First-principles data

Formula	Symmetry	Case	Functional	Remark	Result
Si(100)-(2×1), with one NH2 and one H on each dimer, and every NH2 on the same side of the row	-	reaction aniline → NHPh* + H* (by N-H scission, opening one of the surface's Si-Si bonds), 1.18 nm² cell	rev-vdW-DF2//r2SCAN+rVV10	not checked against measurements	adsorbed-product state energy with respect to the isolated reactants -0.58 eV
single tin adatom on suspended monolayer GaSe without defects	-	-	rev-vdW-DF2 on r2SCAN+rVV10 geometries	not checked against measurements; may not be converged; assumes that the spin changes freely	penetration barrier through the sheet from the landing site 1.39 eV
SiF4(ads) → SiF3(ads) + F(ads) on Si-terminated C54-phase TiSi2(111)	-	-	harmonic transition-state theory on r2SCAN+rVV10//rev-vdW-DF2	the same calculation in rev-vdW-DF2 missed its lab check on barriers; DFT didn't follow the whole path	log10 k_f(200 °C) in s⁻¹ 3.0; log10 k_f(300 °C) in s⁻¹ 4.5; log10 k_f(400 °C) in s⁻¹ 5.6; log10 of the backward rate constant in site⁻¹ s⁻¹ at 300 °C and unit coverages 4.4; log10 of the reaction probability per gas-surface collision at 300 °C -8.6
two-dimensional MoS2 monolayer	-	one impact of a neutral 25 eV Xe atom, incident along the normal, on a line that passes 1.44 Å from S at the top and 1.89 Å from S at the top, slab at 0 K	r2SCAN molecular dynamics	one trajectory, not a mean	E_kin of the remaining atoms at the final time step (325 fs) 7.62 eV; ΔE_pot(t_end = 325 fs) 8.33 eV; energy lost to the surrounding solid (modeled as damping) by the end of the simulation at 325 fs 1.54 eV
alpha-Ga2O3	R-3c	Br on O's site, with the pure elements as reservoirs	rev-vdW-DF2 with HSE06 band edges	not converged with the cell's size; not checked against measurements	defect formation energy at mid-gap 5.30 eV; stable charge state q at midgap E_F 1 e
neutral Be atom interacting with a neutral Te atom in vacuum	-	lowest electronic state found, classical scattering by the repulsive part of the potential, Be striking Te at rest, by laboratory energy	scalar-relativistic r2SCAN	not checked against measurements	elastic stopping cross section at 107 eV 33.7 eV Å²; elastic stopping cross section at 321 eV 54.7 eV Å²; elastic stopping cross section at 1071 eV 80.9 eV Å²; elastic stopping cross section at 3212 eV 99.6 eV Å²
NH3_ads on copper (111)	-	-	rev-vdW-DF2	this method missed its lab check on binding energies	harmonic Gibbs free energy of adsorption at 10 Pa and 200 °C 0.41 eV; harmonic Gibbs free energy of adsorption at 10 Pa and 300 °C 0.62 eV; harmonic Gibbs free energy of adsorption at 10 Pa and 400 °C 0.83 eV
bare Ru(0001) slab	-	reaction Hf(MeCp)2Me(OMe) → Hf(MeCp)2(OMe)* + Me* (Hf(MeCp)2Me(OMe) = methoxo(methyl)bis(methylcyclopentadienyl)hafnium) at a full inhibitor layer of butanal (bound by butanal → C4H7O* + ½ H2; 3.8 per nm²), 1.57 nm² cell	optB88-vdW//r2SCAN+rVV10	not checked against measurements; a product has no bond to the surface, and might desorb	adsorbed-product state energy with respect to the isolated reactants -0.09 eV
the aqueous equilibrium [NbOCl2(OH)2(H2O)]⁻ ⇌ [NbOCl2(OH)3]²⁻ + H⁺	-	-	PBE0-D3(BJ)/SMD//B3LYP-D4 with no outer waters and a literature proton hydration energy	the same calculation in ωB97M-V/SMD missed its lab check; the method's mean absolute error on like measurements is 4.1 log units	pKa value at 25 °C 8.1
gas-phase dissociation InCpCl2⁻ (rearranged) → InCl2 + Cp⁻	-	-	ωB97M-V//ωB97X-D3(BJ)	not checked against measurements	energy of dissociation at 0 K 2.38 eV
amorphous In-Ga-Zn-O (In:Ga:Zn = 3:1:1)	-	In atom (bonded to 5 O at 2.06 to 2.18 Å), defect-free, quenched sample 3	HSE06 on r2SCAN geometries	such values missed their lab check, which had only other elements; a learned potential made the glass	C_Q(¹¹⁵In) 269 MHz
amorphous Al2O3 with 7.2 OH per nm²	-	reaction Mo(CO)6 → Mo(CO)5* + CO at a full inhibitor layer of iodoethane (bound by EtI + H* → C2H5* + HI; 4.5 per nm²), 1.11 nm² cell, gas at 10 Pa	transition-state theory on rev-vdW-DF2//r2SCAN+rVV10	not checked against measurements; no saddle was found; one patch of a glass that a learned potential made; the products lie above the transition state; the slab has a lower form; with estimated vibrations	log10 of the reaction probability at 250 °C -21.6
LiAg2Ge	Fm-3m	(110) top surface, current along [1-10], single crystal with fully diffuse surfaces	r2SCAN + a Boltzmann size-effect model	not checked against measurements; its bulk resistivity comes from a calculation that missed its lab check; the phonons aren't converged	ρ(295 K) of a square wire, w = h = 5 nm 36.8 uOhm cm; ρ(295 K) of a square wire, w = h = 10 nm 24.6 uOhm cm; ρ(295 K) of a square wire, w = h = 20 nm 18.6 uOhm cm
gas-phase reaction Pt(MeCp)Me3 + SiH4 → Pt(MeCp)HMe2 + SiH3Me	-	-	ωB97M-V//PBE0-D3(BJ)	not checked against measurements; oxidative addition wasn't searched	ΔH‡ (298 K), one step, relative to separated reactants 172.9 kJ mol⁻¹; one-step Gibbs free energy barrier at 298 K and 1 bar relative to the separated reactants 220 kJ mol⁻¹; one-step Gibbs free energy barrier at 500 K and 1 bar relative to the separated reactants 253 kJ mol⁻¹; one-step Gibbs free energy barrier at 700 K and 1 bar relative to the separated reactants 285 kJ mol⁻¹
elementary step Zn(C2H5)2F* + * → Zn(C2H5)F* + C2H5* on W(110)	-	-	harmonic transition-state theory on rev-vdW-DF2	this method missed its lab check on barriers; an adsorbate has partly split	log10 k_f(200 °C) in s⁻¹ 12.5; log10 k_f(300 °C) in s⁻¹ 12.7; log10 k_f(400 °C) in s⁻¹ 12.8; log10 of the backward rate constant in site⁻¹ s⁻¹ at 300 °C and unit coverages 5.1
fluorosilicate glass (SiOF) with 7% F (modelled as Si36F8O68)	-	reaction Si-F + HF → Si-F + HF of one molecule with one Si-F bond, at one 1.58 Å bond picked as typical, with the attacked Si bonded to F at 1.58, O at 1.60, O at 1.60 and O at 1.61 Å, and the leaving F to 1 Si	PBE0-D3(BJ) on r2SCAN+rVV10 geometries	the same calculation in r2SCAN+rVV10 missed its lab check on reaction energies; the glass is a bond-switching model; an exchange, so it measures only a rearrangement of the glass	net reaction energy (zero at infinitely separated molecule and glass, byproduct evolved as free gas, exothermic negative) 0.00 eV